Task: estimate the rev-vdW-DF2 result for O3 on clean Au(111) (undissociated, 0.86 molecules/nm²) (remark: the real surface's reconstruction is left out).
Answer: shortest O_ads–Au_surf bond distance 2.23 angstrom